Relaxed structures from a DFT study of NF3 adsorbed on GaN(0001), with OH on three in four of the top Ga atoms and H2O on the rest

They can include metastable forms and reference structures, such as a clean host or a free molecule. Learned potentials proposed many of the starting structures, and made any amorphous part.

A slab (F3Ga48H24N49O12), relaxed in r2SCAN+rVV10 with the first 57 atoms held:
136
Lattice="11.0056 0 0 -5.5028 9.5311 0 0 0 29" pbc="T T F"
H 1.828 0.011 5
H -0.904 1.588 5.001
H 1.827 3.166 5.001
H 7.331 3.188 5
H 4.599 4.765 5.001
H 7.33 6.343 5
H 1.828 6.365 5.001
H -0.904 7.942 5.001
H 1.827 9.52 5.001
N 7.339 0.003 6.021
N 4.586 1.588 5.954
N 10.085 1.588 6.021
N 1.836 3.18 6.021
N 7.339 3.174 6.02
N -0.917 4.766 5.954
N 4.582 4.765 6.021
N -3.667 6.357 6.02
N 1.836 6.351 6.021
N -0.921 7.942 6.021
N 4.586 7.942 5.954
N -3.667 9.528 6.02
Ga 3.708 0.068 6.604
Ga 0.917 1.588 6.64
Ga 6.341 1.589 6.604
Ga 3.708 3.109 6.604
Ga -1.795 3.245 6.604
Ga 0.839 4.766 6.604
Ga 6.42 4.765 6.64
Ga -1.795 6.286 6.604
Ga 3.708 6.422 6.604
Ga 0.917 7.942 6.64
Ga 6.342 7.943 6.604
Ga 3.708 9.463 6.603
N 3.668 0 8.56
N 9.171 0 8.56
N 0.917 1.589 8.56
N 6.42 1.589 8.56
N -1.834 3.177 8.56
N 3.668 3.177 8.56
N 0.917 4.766 8.56
N 6.42 4.766 8.56
N -1.834 6.354 8.56
N 3.668 6.354 8.56
N -4.586 7.943 8.56
N 0.917 7.943 8.56
Ga 1.834 0 9.198
Ga 7.337 0 9.198
Ga -0.917 1.589 9.198
Ga 4.586 1.589 9.198
Ga 1.834 3.177 9.198
Ga 7.337 3.177 9.198
Ga -0.917 4.766 9.198
Ga 4.586 4.766 9.198
Ga -3.668 6.354 9.198
Ga 1.834 6.354 9.198
Ga -0.917 7.943 9.198
Ga 4.586 7.943 9.198
N -0.912 1.601 11.132
N 1.836 3.173 11.143
N 7.336 3.163 11.144
N -0.916 4.775 11.141
N 4.586 4.769 11.142
N 7.338 6.341 11.133
N 1.828 6.357 11.142
N -0.913 7.942 11.145
N 4.585 7.955 11.136
N -3.667 9.525 11.131
N 4.589 1.591 11.154
N 1.823 9.528 11.15
Ga 9.167 0.021 11.772
Ga 0.919 1.576 11.779
Ga 6.418 1.583 11.826
Ga -1.83 3.19 11.79
Ga 3.671 3.178 11.786
Ga 0.914 4.764 11.788
Ga 6.427 4.753 11.782
Ga -1.838 6.357 11.802
Ga 3.664 6.368 11.765
Ga -4.579 7.932 11.767
Ga 0.914 7.939 11.817
Ga -1.835 9.528 11.791
N 9.178 0.04 13.707
N 0.931 1.566 13.711
N -1.827 3.202 13.723
N 6.419 4.735 13.715
N 0.922 4.754 13.735
N -1.854 6.358 13.744
N 3.676 6.388 13.711
N 6.424 7.919 13.7
N -1.844 9.529 13.723
N 6.413 1.571 13.802
N 3.67 3.197 13.754
N 0.916 7.923 13.77
Ga 1.824 3.162 14.305
Ga 4.597 4.792 14.285
Ga 4.598 7.982 14.267
Ga -0.901 1.623 14.363
Ga 4.56 1.578 14.397
Ga 7.359 3.168 14.397
Ga -0.917 4.78 14.401
Ga 1.848 6.336 14.389
Ga 7.319 6.338 14.382
Ga -0.937 7.944 14.398
Ga -3.669 9.507 14.372
Ga 1.856 9.506 14.406
O 4.212 1.645 16.212
O -0.632 1.797 16.172
O 1.884 2.859 16.225
O 7.634 3.316 16.211
O -0.708 5.083 16.199
O 4.59 5.069 16.202
O 2.182 6.108 16.189
O 6.969 6.226 16.198
O -1.03 8.163 16.215
O 4.672 8.234 16.188
O -3.959 9.365 16.193
O 2.233 9.377 16.208
H 2.713 2.298 16.407
H 3.716 5.53 16.42
H 5.401 5.641 16.398
H 5.535 8.742 16.383
H 3.856 8.758 16.431
H 1.055 2.366 16.469
H 7.394 5.414 16.521
H 4.262 0.746 16.577
H 9.558 2.102 16.595
H 1.436 5.654 16.609
H -0.979 7.295 16.641
H -3.317 8.742 16.567
H 6.983 2.827 16.729
H -1.23 4.471 16.729
H 1.573 8.844 16.669
F 5.797 0.403 18.522
N 6.412 1.639 18.489
F 7.587 1.388 19.166
F 5.686 2.339 19.427

A slab (F3Ga48H24N49O12), relaxed in r2SCAN+rVV10 with the first 57 atoms held:
136
Lattice="11.0056 0 0 -5.5028 9.5311 0 0 0 29" pbc="T T F"
H 1.828 0.011 5
H -0.904 1.588 5.001
H 1.827 3.166 5.001
H 7.331 3.188 5
H 4.599 4.765 5.001
H 7.33 6.343 5
H 1.828 6.365 5.001
H -0.904 7.942 5.001
H 1.827 9.52 5.001
N 7.339 0.003 6.021
N 4.586 1.588 5.954
N 10.085 1.588 6.021
N 1.836 3.18 6.021
N 7.339 3.174 6.02
N -0.917 4.766 5.954
N 4.582 4.765 6.021
N -3.667 6.357 6.02
N 1.836 6.351 6.021
N -0.921 7.942 6.021
N 4.586 7.942 5.954
N -3.667 9.528 6.02
Ga 3.708 0.068 6.604
Ga 0.917 1.588 6.64
Ga 6.341 1.589 6.604
Ga 3.708 3.109 6.604
Ga -1.795 3.245 6.604
Ga 0.839 4.766 6.604
Ga 6.42 4.765 6.64
Ga -1.795 6.286 6.604
Ga 3.708 6.422 6.604
Ga 0.917 7.942 6.64
Ga 6.342 7.943 6.604
Ga 3.708 9.463 6.603
N 3.668 0 8.56
N 9.171 0 8.56
N 0.917 1.589 8.56
N 6.42 1.589 8.56
N -1.834 3.177 8.56
N 3.668 3.177 8.56
N 0.917 4.766 8.56
N 6.42 4.766 8.56
N -1.834 6.354 8.56
N 3.668 6.354 8.56
N -4.586 7.943 8.56
N 0.917 7.943 8.56
Ga 1.834 0 9.198
Ga 7.337 0 9.198
Ga -0.917 1.589 9.198
Ga 4.586 1.589 9.198
Ga 1.834 3.177 9.198
Ga 7.337 3.177 9.198
Ga -0.917 4.766 9.198
Ga 4.586 4.766 9.198
Ga -3.668 6.354 9.198
Ga 1.834 6.354 9.198
Ga -0.917 7.943 9.198
Ga 4.586 7.943 9.198
N -0.913 1.603 11.133
N 1.836 3.172 11.144
N 7.335 3.163 11.143
N -0.916 4.775 11.142
N 4.587 4.77 11.142
N 7.34 6.341 11.134
N 1.828 6.356 11.142
N -0.912 7.942 11.145
N 4.585 7.955 11.136
N -3.668 9.526 11.132
N 1.825 9.527 11.149
N 4.589 1.591 11.152
Ga 9.168 0.022 11.772
Ga 0.917 1.577 11.781
Ga 6.419 1.581 11.822
Ga -1.833 3.191 11.792
Ga 3.672 3.178 11.784
Ga 0.914 4.764 11.789
Ga 6.428 4.753 11.783
Ga -1.836 6.358 11.803
Ga 3.664 6.368 11.764
Ga -4.579 7.931 11.768
Ga 0.914 7.938 11.817
Ga -1.836 9.528 11.79
N 3.658 -0.001 13.724
N 9.18 0.041 13.707
N 0.927 1.569 13.715
N -1.833 3.205 13.725
N 6.422 4.736 13.716
N 0.922 4.752 13.737
N -1.849 6.361 13.747
N 3.676 6.387 13.709
N 6.424 7.918 13.701
N 6.412 1.566 13.792
N 3.674 3.198 13.751
N 0.917 7.921 13.769
Ga 1.827 3.162 14.303
Ga 4.6 4.793 14.283
Ga 4.597 7.981 14.265
Ga -0.905 1.628 14.368
Ga 4.564 1.578 14.388
Ga 7.354 3.162 14.402
Ga -0.921 4.78 14.403
Ga 1.848 6.335 14.391
Ga 7.324 6.337 14.382
Ga -0.935 7.947 14.4
Ga -3.672 9.508 14.369
Ga 1.858 9.506 14.404
O 4.24 1.663 16.211
O -0.672 1.844 16.176
O 1.947 2.863 16.222
O 7.587 3.243 16.22
O -0.759 5.107 16.202
O 4.622 5.07 16.199
O 2.197 6.112 16.187
O 6.979 6.247 16.201
O -1.019 8.177 16.217
O 4.652 8.227 16.188
O -3.959 9.381 16.19
O 2.247 9.366 16.202
H 2.805 2.319 16.385
H 3.759 5.537 16.43
H 5.447 5.628 16.392
H 3.82 8.742 16.422
H 5.499 8.742 16.395
H 1.156 2.349 16.512
H 4.28 0.77 16.59
H 9.48 2.064 16.577
H 7.483 5.502 16.564
H 1.445 5.681 16.618
H -3.328 8.747 16.563
H 6.872 2.816 16.705
H -1.003 4.336 16.726
H -0.981 7.314 16.655
H 1.571 8.872 16.682
N 1.076 1.202 18.748
F 0.144 0.19 18.821
F 2.249 0.528 19.036
F 0.845 1.876 19.936

A slab (F3Ga48H24N49O12), relaxed in r2SCAN+rVV10 with the first 57 atoms held:
136
Lattice="11.0056 0 0 -5.5028 9.5311 0 0 0 29" pbc="T T F"
H 1.828 0.011 5
H -0.904 1.588 5.001
H 1.827 3.166 5.001
H 7.331 3.188 5
H 4.599 4.765 5.001
H 7.33 6.343 5
H 1.828 6.365 5.001
H -0.904 7.942 5.001
H 1.827 9.52 5.001
N 7.339 0.003 6.021
N 4.586 1.588 5.954
N 10.085 1.588 6.021
N 1.836 3.18 6.021
N 7.339 3.174 6.02
N -0.917 4.766 5.954
N 4.582 4.765 6.021
N -3.667 6.357 6.02
N 1.836 6.351 6.021
N -0.921 7.942 6.021
N 4.586 7.942 5.954
N -3.667 9.528 6.02
Ga 3.708 0.068 6.604
Ga 0.917 1.588 6.64
Ga 6.341 1.589 6.604
Ga 3.708 3.109 6.604
Ga -1.795 3.245 6.604
Ga 0.839 4.766 6.604
Ga 6.42 4.765 6.64
Ga -1.795 6.286 6.604
Ga 3.708 6.422 6.604
Ga 0.917 7.942 6.64
Ga 6.342 7.943 6.604
Ga 3.708 9.463 6.603
N 3.668 0 8.56
N 9.171 0 8.56
N 0.917 1.589 8.56
N 6.42 1.589 8.56
N -1.834 3.177 8.56
N 3.668 3.177 8.56
N 0.917 4.766 8.56
N 6.42 4.766 8.56
N -1.834 6.354 8.56
N 3.668 6.354 8.56
N -4.586 7.943 8.56
N 0.917 7.943 8.56
Ga 1.834 0 9.198
Ga 7.337 0 9.198
Ga -0.917 1.589 9.198
Ga 4.586 1.589 9.198
Ga 1.834 3.177 9.198
Ga 7.337 3.177 9.198
Ga -0.917 4.766 9.198
Ga 4.586 4.766 9.198
Ga -3.668 6.354 9.198
Ga 1.834 6.354 9.198
Ga -0.917 7.943 9.198
Ga 4.586 7.943 9.198
N -0.913 1.602 11.132
N 1.836 3.173 11.143
N 7.336 3.163 11.144
N -0.917 4.775 11.142
N 4.585 4.769 11.142
N 7.338 6.341 11.133
N 1.828 6.356 11.141
N -0.913 7.941 11.145
N 4.585 7.955 11.136
N -3.667 9.525 11.131
N 1.824 9.528 11.15
N 4.589 1.59 11.154
Ga 9.167 0.021 11.772
Ga 0.918 1.576 11.778
Ga 6.418 1.582 11.825
Ga -1.832 3.19 11.792
Ga 3.671 3.177 11.786
Ga 0.913 4.764 11.787
Ga 6.426 4.753 11.781
Ga -1.837 6.358 11.803
Ga 3.664 6.368 11.765
Ga -4.58 7.932 11.768
Ga 0.914 7.938 11.815
Ga -1.835 9.528 11.792
N 9.178 0.04 13.706
N 0.929 1.567 13.709
N -1.83 3.202 13.728
N 6.418 4.734 13.714
N 0.921 4.754 13.733
N -1.853 6.36 13.747
N 3.675 6.387 13.71
N 6.423 7.919 13.701
N -1.844 9.528 13.727
N 6.412 1.57 13.8
N 3.67 3.196 13.753
N 0.918 7.921 13.765
Ga 1.823 3.162 14.305
Ga 4.596 4.791 14.285
Ga 4.596 7.981 14.267
Ga -0.901 1.623 14.365
Ga 4.56 1.578 14.397
Ga 7.355 3.166 14.398
Ga -0.916 4.78 14.402
Ga 1.847 6.336 14.387
Ga 7.318 6.338 14.381
Ga -0.933 7.945 14.4
Ga -3.671 9.508 14.371
Ga 1.856 9.505 14.404
O 4.228 1.658 16.213
O -0.633 1.798 16.173
O 1.886 2.861 16.225
O 7.615 3.32 16.217
O -0.682 5.081 16.197
O 4.572 5.064 16.202
O 2.18 6.096 16.187
O 6.97 6.214 16.197
O -0.976 8.166 16.219
O 4.659 8.234 16.189
O -3.972 9.381 16.189
O 2.238 9.374 16.202
H 2.713 2.303 16.41
H 3.689 5.521 16.412
H 5.373 5.64 16.407
H 3.832 8.75 16.426
H 5.512 8.754 16.384
H 1.056 2.368 16.469
H 7.37 5.381 16.502
H 4.298 0.768 16.593
H 9.56 2.108 16.596
H 1.433 5.641 16.604
H -0.913 7.295 16.638
H -3.342 8.762 16.588
H 6.936 2.87 16.734
H -1.248 4.521 16.739
H 1.553 8.888 16.678
F -2.193 6.55 18.621
N -3.014 7.666 18.589
F 6.83 7.175 19.141
F -2.501 8.415 19.631

A slab (F3Ga48H24N49O12), relaxed in r2SCAN+rVV10 with the first 57 atoms held:
136
Lattice="11.0056 0 0 -5.5028 9.5311 0 0 0 29" pbc="T T F"
H 1.828 0.011 5
H -0.904 1.588 5.001
H 1.827 3.166 5.001
H 7.331 3.188 5
H 4.599 4.765 5.001
H 7.33 6.343 5
H 1.828 6.365 5.001
H -0.904 7.942 5.001
H 1.827 9.52 5.001
N 7.339 0.003 6.021
N 4.586 1.588 5.954
N 10.085 1.588 6.021
N 1.836 3.18 6.021
N 7.339 3.174 6.02
N -0.917 4.766 5.954
N 4.582 4.765 6.021
N -3.667 6.357 6.02
N 1.836 6.351 6.021
N -0.921 7.942 6.021
N 4.586 7.942 5.954
N -3.667 9.528 6.02
Ga 3.708 0.068 6.604
Ga 0.917 1.588 6.64
Ga 6.341 1.589 6.604
Ga 3.708 3.109 6.604
Ga -1.795 3.245 6.604
Ga 0.839 4.766 6.604
Ga 6.42 4.765 6.64
Ga -1.795 6.286 6.604
Ga 3.708 6.422 6.604
Ga 0.917 7.942 6.64
Ga 6.342 7.943 6.604
Ga 3.708 9.463 6.603
N 3.668 0 8.56
N 9.171 0 8.56
N 0.917 1.589 8.56
N 6.42 1.589 8.56
N -1.834 3.177 8.56
N 3.668 3.177 8.56
N 0.917 4.766 8.56
N 6.42 4.766 8.56
N -1.834 6.354 8.56
N 3.668 6.354 8.56
N -4.586 7.943 8.56
N 0.917 7.943 8.56
Ga 1.834 0 9.198
Ga 7.337 0 9.198
Ga -0.917 1.589 9.198
Ga 4.586 1.589 9.198
Ga 1.834 3.177 9.198
Ga 7.337 3.177 9.198
Ga -0.917 4.766 9.198
Ga 4.586 4.766 9.198
Ga -3.668 6.354 9.198
Ga 1.834 6.354 9.198
Ga -0.917 7.943 9.198
Ga 4.586 7.943 9.198
N -0.913 1.602 11.133
N 1.836 3.173 11.143
N 7.336 3.163 11.144
N -0.917 4.774 11.142
N 4.585 4.769 11.142
N 7.338 6.341 11.133
N 1.829 6.356 11.141
N -0.913 7.941 11.145
N 4.585 7.955 11.136
N -3.666 9.525 11.131
N 1.824 9.528 11.15
N 4.589 1.591 11.154
Ga 9.168 0.021 11.772
Ga 0.918 1.576 11.778
Ga 6.418 1.582 11.825
Ga -1.831 3.19 11.793
Ga 3.671 3.177 11.786
Ga 0.913 4.764 11.787
Ga 6.426 4.753 11.781
Ga -1.837 6.358 11.803
Ga 3.664 6.368 11.764
Ga -4.579 7.932 11.768
Ga 0.914 7.938 11.815
Ga -1.835 9.528 11.792
N 9.179 0.04 13.706
N 0.93 1.567 13.709
N -1.829 3.202 13.729
N 6.418 4.734 13.714
N 0.922 4.754 13.733
N -1.853 6.359 13.747
N 3.676 6.388 13.71
N 6.423 7.919 13.701
N -1.843 9.528 13.726
N 6.413 1.57 13.8
N 3.67 3.196 13.753
N 0.918 7.922 13.766
Ga 1.824 3.162 14.304
Ga 4.596 4.791 14.285
Ga 4.597 7.981 14.267
Ga -0.9 1.623 14.365
Ga 4.56 1.578 14.397
Ga 7.355 3.167 14.398
Ga -0.915 4.78 14.402
Ga 1.847 6.336 14.387
Ga 7.318 6.337 14.381
Ga -0.933 7.945 14.4
Ga -3.67 9.508 14.371
Ga 1.857 9.505 14.404
O 4.228 1.657 16.213
O -0.629 1.797 16.172
O 1.886 2.861 16.224
O 7.615 3.324 16.217
O -0.68 5.08 16.197
O 4.57 5.066 16.202
O 2.18 6.098 16.187
O 6.969 6.212 16.196
O -0.984 8.165 16.219
O 4.661 8.232 16.189
O -3.968 9.378 16.19
O 2.241 9.375 16.203
H 2.715 2.304 16.41
H 3.686 5.522 16.41
H 5.37 5.643 16.406
H 3.835 8.749 16.426
H 5.514 8.751 16.384
H 1.057 2.367 16.468
H 7.363 5.375 16.498
H 4.295 0.767 16.592
H 9.566 2.109 16.598
H 1.433 5.643 16.604
H -0.92 7.294 16.637
H -3.335 8.762 16.587
H 6.939 2.87 16.734
H -1.251 4.528 16.741
H 1.56 8.886 16.68
F -2.217 6.525 18.623
N -3.037 7.642 18.598
F 6.798 7.143 19.121
F -2.54 8.371 19.662

A slab (F3Ga48H24N49O12), relaxed in r2SCAN+rVV10 with the first 57 atoms held:
136
Lattice="11.0056 0 0 -5.5028 9.5311 0 0 0 29" pbc="T T F"
H 1.828 0.011 5
H -0.904 1.588 5.001
H 1.827 3.166 5.001
H 7.331 3.188 5
H 4.599 4.765 5.001
H 7.33 6.343 5
H 1.828 6.365 5.001
H -0.904 7.942 5.001
H 1.827 9.52 5.001
N 7.339 0.003 6.021
N 4.586 1.588 5.954
N 10.085 1.588 6.021
N 1.836 3.18 6.021
N 7.339 3.174 6.02
N -0.917 4.766 5.954
N 4.582 4.765 6.021
N -3.667 6.357 6.02
N 1.836 6.351 6.021
N -0.921 7.942 6.021
N 4.586 7.942 5.954
N -3.667 9.528 6.02
Ga 3.708 0.068 6.604
Ga 0.917 1.588 6.64
Ga 6.341 1.589 6.604
Ga 3.708 3.109 6.604
Ga -1.795 3.245 6.604
Ga 0.839 4.766 6.604
Ga 6.42 4.765 6.64
Ga -1.795 6.286 6.604
Ga 3.708 6.422 6.604
Ga 0.917 7.942 6.64
Ga 6.342 7.943 6.604
Ga 3.708 9.463 6.603
N 3.668 0 8.56
N 9.171 0 8.56
N 0.917 1.589 8.56
N 6.42 1.589 8.56
N -1.834 3.177 8.56
N 3.668 3.177 8.56
N 0.917 4.766 8.56
N 6.42 4.766 8.56
N -1.834 6.354 8.56
N 3.668 6.354 8.56
N -4.586 7.943 8.56
N 0.917 7.943 8.56
Ga 1.834 0 9.198
Ga 7.337 0 9.198
Ga -0.917 1.589 9.198
Ga 4.586 1.589 9.198
Ga 1.834 3.177 9.198
Ga 7.337 3.177 9.198
Ga -0.917 4.766 9.198
Ga 4.586 4.766 9.198
Ga -3.668 6.354 9.198
Ga 1.834 6.354 9.198
Ga -0.917 7.943 9.198
Ga 4.586 7.943 9.198
N -0.913 1.592 11.133
N 1.834 3.17 11.145
N 7.335 3.166 11.139
N -0.919 4.773 11.142
N 4.585 4.765 11.137
N 7.34 6.346 11.13
N 1.83 6.356 11.14
N 4.58 7.957 11.134
N -3.658 9.528 11.134
N 7.322 0.001 11.15
N 4.588 1.587 11.157
N -0.907 7.948 11.152
Ga 3.672 0 11.815
Ga 9.154 0.019 11.787
Ga 0.917 1.572 11.782
Ga 6.416 1.589 11.834
Ga -1.833 3.179 11.778
Ga 3.673 3.172 11.793
Ga 0.914 4.765 11.777
Ga 6.425 4.756 11.769
Ga -1.835 6.366 11.796
Ga 3.668 6.364 11.759
Ga -4.582 7.938 11.756
Ga 0.925 7.941 11.82
N 9.14 0.03 13.72
N 0.922 1.558 13.717
N -1.83 3.183 13.714
N 3.669 3.188 13.748
N 0.913 4.753 13.73
N 6.418 4.751 13.698
N -1.842 6.376 13.739
N 3.683 6.378 13.703
N 6.416 7.928 13.683
N 6.415 1.608 13.796
N 0.947 7.906 13.773
N -1.845 9.526 13.77
Ga 1.824 3.158 14.29
Ga -0.929 4.765 14.332
Ga 4.598 4.777 14.282
Ga 7.316 6.35 14.346
Ga 4.587 7.984 14.252
Ga -0.921 1.597 14.376
Ga 7.354 3.189 14.376
Ga 1.863 6.32 14.372
Ga -0.883 7.973 14.416
Ga -3.68 9.504 14.373
Ga 7.279 0 14.493
Ga 4.585 1.562 14.49
F 0.086 9.469 15.738
F 8.066 0.025 16.181
O -0.522 1.784 16.159
O 4.098 2.019 16.235
O 1.771 3.003 16.211
O 7.61 3.454 16.187
O -0.89 4.94 16.195
O 4.611 5.133 16.192
O 2.168 6.138 16.192
O 6.992 6.262 16.174
O 4.775 8.212 16.175
O -3.886 9.263 16.208
O -1.142 7.377 16.276
H 5.683 8.69 16.332
H 0.94 2.465 16.422
H 2.649 2.512 16.425
H 3.744 5.606 16.395
H 5.419 5.717 16.362
H -1.086 6.312 16.381
H 4.031 8.806 16.438
H 7.347 5.402 16.464
H -3.381 8.492 16.506
H -1.542 4.337 16.589
H 1.561 5.5 16.59
H 4.345 1.287 16.807
H 9.741 1.825 16.777
H 6.999 2.977 16.757
H -0.457 7.817 16.796
N 7.251 1.033 18.273
F 8.733 1.584 18.486
O 7.117 0.074 18.833

A slab (F3Ga48H24N49O12), relaxed in r2SCAN+rVV10 with the first 57 atoms held:
136
Lattice="11.0056 0 0 -5.5028 9.5311 0 0 0 29" pbc="T T F"
H 1.828 0.011 5
H -0.904 1.588 5.001
H 1.827 3.166 5.001
H 7.331 3.188 5
H 4.599 4.765 5.001
H 7.33 6.343 5
H 1.828 6.365 5.001
H -0.904 7.942 5.001
H 1.827 9.52 5.001
N 7.339 0.003 6.021
N 4.586 1.588 5.954
N 10.085 1.588 6.021
N 1.836 3.18 6.021
N 7.339 3.174 6.02
N -0.917 4.766 5.954
N 4.582 4.765 6.021
N -3.667 6.357 6.02
N 1.836 6.351 6.021
N -0.921 7.942 6.021
N 4.586 7.942 5.954
N -3.667 9.528 6.02
Ga 3.708 0.068 6.604
Ga 0.917 1.588 6.64
Ga 6.341 1.589 6.604
Ga 3.708 3.109 6.604
Ga -1.795 3.245 6.604
Ga 0.839 4.766 6.604
Ga 6.42 4.765 6.64
Ga -1.795 6.286 6.604
Ga 3.708 6.422 6.604
Ga 0.917 7.942 6.64
Ga 6.342 7.943 6.604
Ga 3.708 9.463 6.603
N 3.668 0 8.56
N 9.171 0 8.56
N 0.917 1.589 8.56
N 6.42 1.589 8.56
N -1.834 3.177 8.56
N 3.668 3.177 8.56
N 0.917 4.766 8.56
N 6.42 4.766 8.56
N -1.834 6.354 8.56
N 3.668 6.354 8.56
N -4.586 7.943 8.56
N 0.917 7.943 8.56
Ga 1.834 0 9.198
Ga 7.337 0 9.198
Ga -0.917 1.589 9.198
Ga 4.586 1.589 9.198
Ga 1.834 3.177 9.198
Ga 7.337 3.177 9.198
Ga -0.917 4.766 9.198
Ga 4.586 4.766 9.198
Ga -3.668 6.354 9.198
Ga 1.834 6.354 9.198
Ga -0.917 7.943 9.198
Ga 4.586 7.943 9.198
N 1.837 0.002 11.143
N 7.33 0.008 11.143
N -0.914 1.586 11.138
N 1.838 3.182 11.141
N 7.336 3.177 11.141
N -0.927 4.761 11.146
N 4.596 4.758 11.139
N -3.661 6.359 11.133
N 1.822 6.358 11.136
N 4.575 7.94 11.129
N -0.906 7.951 11.145
N 4.584 1.58 11.156
Ga 0.918 1.595 11.776
Ga 6.418 1.595 11.812
Ga 3.675 3.169 11.797
Ga 9.167 3.166 11.794
Ga 0.906 4.768 11.782
Ga 6.437 4.773 11.779
Ga 3.661 6.347 11.758
Ga -1.824 6.367 11.795
Ga 6.406 7.94 11.761
Ga 0.924 7.953 11.809
Ga -1.831 9.523 11.811
Ga 3.661 9.529 11.788
N 0.927 1.601 13.717
N 9.164 3.142 13.747
N 3.685 3.166 13.747
N 0.893 4.766 13.729
N 6.449 4.794 13.718
N 3.661 6.329 13.691
N -1.811 6.381 13.728
N 6.386 7.942 13.694
N 3.657 9.521 13.717
N 6.42 1.621 13.763
N 0.95 7.946 13.751
N -1.861 9.507 13.783
Ga 1.834 3.194 14.338
Ga -0.946 4.747 14.347
Ga 4.608 4.768 14.281
Ga 1.842 6.342 14.338
Ga -3.646 6.394 14.343
Ga 4.558 7.933 14.34
Ga -3.702 9.521 14.278
Ga 7.311 0.025 14.438
Ga 10.097 1.554 14.366
Ga 7.331 3.199 14.388
Ga 4.607 1.534 14.465
Ga -0.856 7.96 14.467
F 5.463 0.039 15.672
O -3.688 6.782 16.148
F 7.956 0.178 16.157
O -0.544 1.382 16.185
O 4.212 2.198 16.241
O 1.939 3.299 16.194
O 7.223 3.516 16.215
O -1.141 4.745 16.195
O 4.785 5.114 16.187
O 1.787 6.445 16.197
O 4.583 7.643 16.181
O -3.933 9.438 16.206
H 4.778 6.157 16.315
O -0.666 7.208 16.287
H 0.68 0.381 16.377
H 3.309 2.627 16.432
H -1.913 4.205 16.442
H -1.039 6.263 16.372
H 0.329 7.006 16.39
H -3.983 8.469 16.441
H 5.642 4.731 16.476
H 3.699 7.834 16.526
H 9.667 1.015 16.6
H 1.136 2.956 16.612
H 1.869 5.554 16.572
H -3.176 6.181 16.699
H 7.084 2.731 16.763
H 4.747 1.95 17.034
F 5.879 1.624 18.093
N 0.161 9.425 18.063
O 1.131 8.945 18.262

A slab (F3Ga48H24N49O12), relaxed in r2SCAN+rVV10 with the first 57 atoms held:
136
Lattice="11.0056 0 0 -5.5028 9.5311 0 0 0 29" pbc="T T F"
H 1.828 0.011 5
H -0.904 1.588 5.001
H 1.827 3.166 5.001
H 7.331 3.188 5
H 4.599 4.765 5.001
H 7.33 6.343 5
H 1.828 6.365 5.001
H -0.904 7.942 5.001
H 1.827 9.52 5.001
N 7.339 0.003 6.021
N 4.586 1.588 5.954
N 10.085 1.588 6.021
N 1.836 3.18 6.021
N 7.339 3.174 6.02
N -0.917 4.766 5.954
N 4.582 4.765 6.021
N -3.667 6.357 6.02
N 1.836 6.351 6.021
N -0.921 7.942 6.021
N 4.586 7.942 5.954
N -3.667 9.528 6.02
Ga 3.708 0.068 6.604
Ga 0.917 1.588 6.64
Ga 6.341 1.589 6.604
Ga 3.708 3.109 6.604
Ga -1.795 3.245 6.604
Ga 0.839 4.766 6.604
Ga 6.42 4.765 6.64
Ga -1.795 6.286 6.604
Ga 3.708 6.422 6.604
Ga 0.917 7.942 6.64
Ga 6.342 7.943 6.604
Ga 3.708 9.463 6.603
N 3.668 0 8.56
N 9.171 0 8.56
N 0.917 1.589 8.56
N 6.42 1.589 8.56
N -1.834 3.177 8.56
N 3.668 3.177 8.56
N 0.917 4.766 8.56
N 6.42 4.766 8.56
N -1.834 6.354 8.56
N 3.668 6.354 8.56
N -4.586 7.943 8.56
N 0.917 7.943 8.56
Ga 1.834 0 9.198
Ga 7.337 0 9.198
Ga -0.917 1.589 9.198
Ga 4.586 1.589 9.198
Ga 1.834 3.177 9.198
Ga 7.337 3.177 9.198
Ga -0.917 4.766 9.198
Ga 4.586 4.766 9.198
Ga -3.668 6.354 9.198
Ga 1.834 6.354 9.198
Ga -0.917 7.943 9.198
Ga 4.586 7.943 9.198
N 7.322 -0.001 11.148
N -0.915 1.596 11.135
N 1.835 3.171 11.146
N 7.335 3.166 11.137
N -0.918 4.774 11.143
N 4.585 4.764 11.138
N -3.664 6.346 11.131
N 1.83 6.355 11.139
N 4.582 7.956 11.134
N -3.661 9.529 11.135
N 4.587 1.586 11.154
N -0.908 7.949 11.152
Ga 3.671 0.001 11.813
Ga 9.155 0.018 11.782
Ga 0.915 1.575 11.781
Ga 6.414 1.588 11.827
Ga -1.836 3.184 11.782
Ga 3.674 3.169 11.796
Ga 0.915 4.764 11.779
Ga 6.427 4.756 11.769
Ga -1.833 6.366 11.8
Ga 3.668 6.364 11.756
Ga -4.58 7.937 11.758
Ga 0.923 7.939 11.82
N 9.145 0.029 13.714
N 0.918 1.564 13.72
N -1.834 3.194 13.722
N 0.914 4.754 13.731
N 6.422 4.752 13.699
N -1.837 6.38 13.741
N 3.684 6.376 13.699
N 6.42 7.926 13.688
N 3.653 -0.001 13.766
N 6.414 1.607 13.781
N 3.671 3.183 13.753
N 0.947 7.903 13.773
Ga 4.588 7.98 14.248
Ga 1.823 3.161 14.295
Ga -0.926 4.775 14.347
Ga 4.598 4.777 14.273
Ga -0.921 1.602 14.363
Ga 7.351 3.185 14.376
Ga 1.866 6.32 14.374
Ga 7.323 6.349 14.353
Ga -0.883 7.985 14.422
Ga -3.682 9.507 14.367
Ga 7.289 0.002 14.482
Ga 4.588 1.556 14.492
F 0.103 9.484 15.69
F 8.068 0.027 16.182
O -0.634 1.83 16.168
O 1.821 2.997 16.214
O 7.522 3.312 16.216
O -0.87 5.006 16.198
O 4.622 5.096 16.187
O 2.211 6.136 16.182
O 6.957 6.235 16.177
O -1.345 7.471 16.248
O 4.759 8.211 16.17
O -3.928 9.318 16.203
O 4.077 1.973 16.255
H 5.44 5.681 16.349
H 5.655 8.707 16.326
H 2.736 2.495 16.396
H 3.752 5.566 16.396
H -1.225 6.467 16.423
H 3.999 8.796 16.416
H 1.025 2.467 16.474
H 7.39 5.424 16.493
H -3.395 8.582 16.536
H 9.53 1.894 16.636
H -1.334 4.291 16.65
H 1.535 5.604 16.621
H 6.679 3.148 16.656
H 4.187 1.202 16.828
H -1.052 8.043 16.994
N 0.799 9.408 18.058
F -0.908 9.199 18.168
O 6.543 0.923 18.312
